Relaxed structures from a DFT study of Al on Zr's site next to N on O's site in ZrO2 (P21/c); at a 3-fold site of O

They can include metastable forms, forms that only their symmetry keeps from distorting, and reference structures, such as a clean host or a free molecule. Many lattices were held, and may come from another functional. Learned potentials proposed many of the starting structures, and made any amorphous part.

A supercell with the defect (1 Al, 1 N, 47 O and 23 Zr atoms, charge +3, net moment 1 μB), relaxed in r2SCAN:
72
Lattice="-6.0151 5.2249 5.2704 -6.0151 -5.2249 5.2704 3.43 0 10.5114" pbc="T T T"
N -2.655 -0.719 3.464
Al -0.913 -0.049 3.856
Zr -4.761 2.55 4.244
O -3.089 -1.607 4.312
O -0.988 1.251 5.11
O -0.61 -1.23 5.302
O -5.793 -1.292 5.379
O -5.758 3.934 5.387
O -3.846 1.592 5.88
O -3.876 -3.448 5.993
Zr -2.176 2.789 6.317
Zr -2.124 -2.396 6.375
Zr -5.095 0.185 6.762
Zr 0.054 0.24 6.802
O -3.383 -0.931 7.058
O -1.531 1.35 7.746
O -6.657 -3.94 7.837
O -6.672 1.327 7.799
O -6.21 -1.341 8.005
O -1.039 -1.345 7.985
O -6.179 3.922 7.999
O -4.299 0.934 8.601
O -4.356 -4.356 8.696
O -9.53 0.892 8.721
O 0.784 0.919 8.703
Zr -2.624 -0.214 8.931
Zr -7.793 -0.202 8.993
Zr 2.456 -0.214 8.998
Zr -5.493 -2.748 9.426
Zr -5.504 2.37 9.41
O -8.94 -1.833 9.625
O -3.813 -1.677 9.731
O -3.817 3.534 9.759
O -7.11 1.31 10.398
O -1.983 1.267 10.396
O -6.659 -1.256 10.635
O -1.502 -1.273 10.603
O -4.757 -3.484 11.343
O -4.735 1.685 11.289
O 0.375 1.623 11.446
Zr -3.079 -2.399 11.631
Zr -3.068 2.856 11.626
Zr -0.947 0.183 11.913
Zr -11.041 0.253 12.039
Zr -5.965 0.223 12.053
O -9.383 -0.927 12.314
O -4.247 -0.872 12.383
O -4.314 4.272 12.417
O 0.639 -1.103 12.674
O -2.441 -3.894 13.042
O -7.538 1.355 13.033
O -2.133 1.326 13.143
O -7.05 -1.338 13.287
O -1.947 -1.346 13.267
O -1.97 3.917 13.27
O -5.155 0.963 13.938
Zr -8.622 -0.223 14.265
Zr -3.52 -0.243 14.289
Zr -1.402 -2.9 14.638
Zr -6.421 -2.803 14.688
Zr -6.395 2.393 14.702
O -4.699 -1.744 15.034
O -4.763 3.628 15.183
O -2.85 -3.985 15.699
O -7.958 1.269 15.669
O -2.869 1.302 15.703
O -7.497 -1.286 15.924
O -5.628 1.715 16.601
Zr -3.943 -2.417 16.943
Zr -3.894 2.758 16.919
Zr -6.837 0.215 17.318
O -5.118 -0.882 17.61

A supercell with the defect (1 Al, 1 N, 47 O and 23 Zr atoms, charge +3, net moment 1 μB), relaxed in HSE06:
72
Lattice="-6.0151 5.2249 5.2704 -6.0151 -5.2249 5.2704 3.43 0 10.5114" pbc="T T T"
N -2.641 -0.745 3.463
Al -0.911 -0.052 3.855
O -3.093 -1.606 4.31
Zr -4.766 2.563 4.256
O -0.975 1.252 5.106
O -0.616 -1.235 5.312
O -5.803 -1.289 5.382
O -5.77 3.934 5.392
O -3.846 1.593 5.873
O -3.868 -3.456 5.98
Zr -2.184 2.799 6.319
Zr -2.125 -2.4 6.376
Zr -5.088 0.189 6.765
Zr 0.055 0.243 6.805
O -3.389 -0.941 7.07
O -1.521 1.353 7.74
O -6.647 -3.936 7.831
O -6.662 1.327 7.797
O -6.22 -1.34 8.01
O -1.052 -1.342 7.99
O -6.175 3.92 8.001
O -4.29 0.948 8.586
O -4.346 -4.339 8.681
O -9.522 0.903 8.702
O 0.792 0.934 8.686
Zr -2.631 -0.214 8.928
Zr -7.793 -0.203 8.991
Zr 2.45 -0.212 8.996
Zr -5.49 -2.749 9.43
Zr -5.5 2.369 9.414
O -8.958 -1.805 9.655
O -3.826 -1.659 9.749
O -3.827 3.55 9.776
O -7.096 1.31 10.398
O -1.971 1.269 10.391
O -6.669 -1.258 10.642
O -1.511 -1.272 10.608
O -4.746 -3.498 11.327
O -4.721 1.669 11.273
O 0.385 1.61 11.425
Zr -3.084 -2.396 11.63
Zr -3.075 2.864 11.622
Zr -0.945 0.187 11.903
Zr -11.04 0.257 12.042
Zr -5.957 0.224 12.056
O -9.389 -0.929 12.333
O -4.258 -0.887 12.401
O -4.324 4.263 12.432
O 0.631 -1.108 12.688
O -2.428 -3.892 13.037
O -7.523 1.357 13.027
O -2.103 1.329 13.144
O -7.061 -1.334 13.295
O -1.961 -1.346 13.269
O -1.985 3.921 13.277
O -5.143 0.977 13.921
Zr -8.627 -0.221 14.264
Zr -3.521 -0.246 14.289
Zr -1.398 -2.902 14.636
Zr -6.419 -2.801 14.688
Zr -6.388 2.392 14.703
O -4.709 -1.729 15.049
O -4.765 3.633 15.191
O -2.838 -3.983 15.691
O -7.945 1.271 15.663
O -2.861 1.307 15.702
O -7.508 -1.287 15.929
O -5.618 1.7 16.585
Zr -3.945 -2.411 16.938
Zr -3.897 2.751 16.915
Zr -6.835 0.217 17.321
O -5.129 -0.9 17.63

A supercell with the defect (1 Al, 1 N, 47 O and 23 Zr atoms, charge +3, net moment 1 μB), relaxed in PBEsol:
72
Lattice="-6.0151 5.2249 5.2704 -6.0151 -5.2249 5.2704 3.43 0 10.5114" pbc="T T T"
N -2.656 -0.727 3.45
Al -0.908 -0.051 3.853
O -3.096 -1.606 4.308
Zr -4.767 2.552 4.252
O -0.989 1.258 5.117
O -0.609 -1.233 5.311
O -5.795 -1.291 5.379
O -5.762 3.937 5.387
O -3.851 1.607 5.895
O -3.872 -3.446 5.99
Zr -2.174 2.801 6.322
Zr -2.118 -2.39 6.376
Zr -5.096 0.192 6.765
Zr 0.054 0.25 6.805
O -3.383 -0.93 7.058
O -6.649 -3.928 7.83
O -6.67 1.323 7.799
O -1.528 1.353 7.751
O -6.213 -1.339 8.006
O -1.039 -1.345 7.986
O -6.176 3.91 7.99
O -4.299 0.927 8.605
O -4.363 -4.365 8.702
O -9.527 0.895 8.716
O 0.788 0.92 8.701
Zr -2.619 -0.222 8.93
Zr -7.791 -0.208 8.993
Zr 2.458 -0.22 8.997
Zr -5.494 -2.75 9.429
Zr -5.504 2.36 9.412
O -8.949 -1.822 9.639
O -3.811 -1.683 9.731
O -3.819 3.531 9.759
O -7.108 1.308 10.401
O -1.986 1.266 10.396
O -6.66 -1.253 10.635
O -1.501 -1.27 10.602
O -4.756 -3.478 11.343
O -4.734 1.687 11.291
O 0.377 1.622 11.434
Zr -3.076 -2.392 11.629
Zr -3.069 2.864 11.627
Zr -0.953 0.194 11.914
Zr -11.038 0.262 12.038
Zr -5.967 0.23 12.055
O -9.38 -0.918 12.322
O -4.25 -0.872 12.383
O -4.314 4.279 12.416
O 0.633 -1.11 12.664
O -2.439 -3.893 13.039
O -7.536 1.358 13.035
O -2.137 1.334 13.145
O -7.052 -1.34 13.288
O -1.95 -1.346 13.265
O -1.972 3.919 13.272
O -5.156 0.957 13.937
Zr -3.52 -0.25 14.287
Zr -8.62 -0.23 14.268
Zr -1.404 -2.905 14.635
Zr -6.424 -2.812 14.692
Zr -6.395 2.386 14.703
O -4.703 -1.743 15.036
O -4.756 3.614 15.173
O -2.847 -3.987 15.696
O -7.955 1.269 15.67
O -2.865 1.3 15.704
O -7.501 -1.285 15.924
O -5.623 1.71 16.597
Zr -3.939 -2.408 16.939
Zr -3.888 2.758 16.915
Zr -6.84 0.221 17.32
O -5.125 -0.889 17.617

A supercell with the defect (1 Al, 1 N, 47 O and 23 Zr atoms, charge +3, net moment 1 μB), relaxed in RPBE:
72
Lattice="-6.0151 5.2249 5.2704 -6.0151 -5.2249 5.2704 3.43 0 10.5114" pbc="T T T"
N -2.67 -0.686 3.458
Al -0.904 -0.049 3.85
Zr -4.751 2.54 4.239
O -3.098 -1.584 4.311
O -1.004 1.251 5.116
O -0.598 -1.234 5.303
O -5.785 -1.291 5.377
O -5.743 3.934 5.38
O -3.847 1.597 5.893
O -3.884 -3.432 6.014
Zr -2.171 2.789 6.315
Zr -2.118 -2.391 6.379
Zr -5.097 0.185 6.764
Zr 0.053 0.243 6.802
O -3.374 -0.92 7.047
O -6.669 -3.932 7.828
O -6.682 1.324 7.802
O -1.541 1.352 7.751
O -6.2 -1.343 8.002
O -1.025 -1.349 7.983
O -6.175 3.909 7.987
O -4.309 0.915 8.622
O -4.387 -4.393 8.726
O -9.54 0.876 8.747
O 0.772 0.897 8.725
Zr -2.62 -0.218 8.933
Zr -7.793 -0.207 8.992
Zr 2.462 -0.221 8.995
Zr -5.498 -2.75 9.426
Zr -5.509 2.365 9.41
O -8.917 -1.873 9.586
O -3.797 -1.708 9.706
O -3.804 3.509 9.736
O -7.125 1.307 10.401
O -1.998 1.267 10.4
O -6.651 -1.251 10.63
O -1.491 -1.268 10.6
O -4.75 1.703 11.31
O -4.775 -3.458 11.37
O 0.364 1.64 11.465
Zr -3.077 -2.393 11.632
Zr -3.064 2.854 11.627
Zr -0.948 0.19 11.918
Zr -11.041 0.257 12.033
Zr -5.971 0.227 12.053
O -9.371 -0.911 12.288
O -4.233 -0.845 12.356
O -4.301 4.288 12.395
O 0.647 -1.085 12.658
O -2.453 -3.893 13.043
O -7.554 1.356 13.04
O -2.147 1.327 13.148
O -7.041 -1.341 13.281
O -1.94 -1.349 13.265
O -1.956 3.912 13.264
O -5.167 0.948 13.956
Zr -8.623 -0.23 14.265
Zr -3.519 -0.245 14.287
Zr -1.408 -2.901 14.64
Zr -6.425 -2.809 14.687
Zr -6.4 2.388 14.704
O -4.69 -1.762 15.01
O -4.751 3.609 15.164
O -2.861 -3.989 15.699
O -7.973 1.265 15.673
O -2.874 1.296 15.705
O -7.487 -1.283 15.919
O -5.642 1.732 16.623
Zr -3.944 -2.413 16.943
Zr -3.89 2.76 16.917
Zr -6.843 0.218 17.318
O -5.107 -0.86 17.586
